formula	case	theory	remark	result
the gas-phase reaction Ag(acac) + H2O → Ag(OH) + Hacac	acac: acetylacetonato	PBE0-D3(BJ)	not checked against measurements	enthalpy change of the reaction at 298 K 83.9 kJ/mol; entropy of reaction at 298 K and 1 bar 27 J/(mol K)
amorphous HfO$_{2}$ with 6.7 OH/nm²	reaction BuCCH → C6H9* + H* (by C-H scission; BuCCH = 1-hexyne), 1.19 nm² of surface per supercell	r2SCAN+rVV10	this method missed its lab check on barriers; one patch of a glass that a learned potential made	barrier height measured from the adsorbed state 1.02 eV; transition-state energy relative to the separated reactants 0.02 eV
amorphous indium gallium oxide with an atomic In:Ga ratio of 1:1	O atom (bonded to 1 In and 2 Ga; 3.63 Å from the defect) at interstitial H (charge -1; as H on metal; nearest metals In at 1.8 Å, Ga at 2.3 Å, Ga at 2.9 Å, In at 3.0 Å and Ga at 3.2 Å)	LAK on r2SCAN geometries	such values missed their lab check; a learned potential made the glass; usually not the lowest form at this charge	¹⁷O quadrupole coupling constant (C_Q) 6.47 MHz
polar orthorhombic (Pca21) ZrO2 with C on 6.25% of the cation sites	stress-free, one quasi-random Zr30C2O64 cell, uniform polarization reversal with oxygen crossing the cation planes, through Pbcm	DFT-r2SCAN	not checked against measurements	polarization switching barrier 199.9 meV per formula unit; energy of the polarization-reversed state with respect to the starting state, for a fixed dopant arrangement 0.1 meV per formula unit; half the switched polarization along c 71.9 μC cm⁻²
isolated system of one neutral nitrogen atom and one neutral zinc atom	head-on impact, CM-frame energies, lowest electronic state obtained	scalar-relativistic CCSD(T)	not checked against measurements; less sure, as one determinant describes the pair poorly	distance of closest approach at 1 eV 1.636 Å; distance of closest approach at 3 eV 1.437 Å
gaseous RhMeCl2	name: dichloro(methyl)rhodium	ωB97M-V//ωB97X-D3(BJ)	a ground state's spin is unsure	E(singlet) − E(triplet) 0.07 eV
gas-phase dissociative ionization e⁻ + GaMe(CF3) → Ga(CF3)⁺ + CH3 + 2 e⁻	-	PBE0-D3(BJ)//ωB97X-D3(BJ)	not checked against measurements	minimum energy thermochemically required for the reaction at 0 K 9.72 eV
4H-SiC (space group P6₃mc) in which Sn replaces 6.25% of the C atoms (3.0×10²¹ cm⁻³)	ordered neutral h-site dopants, 4 Si neighbors, undoped-host lattice (r2SCAN), site sym. 3m, w/o SOC	DFT-r2SCAN	not checked against measurements; another form is close in energy, and other methods may prefer it; the doped cell is a semimetal	dopant-induced VB edge shift (host-core reference) -0.339 eV; retained spectral weight at the valence band maximum (VBM) 69 %; Sn character at the top of the valence band 0.5 %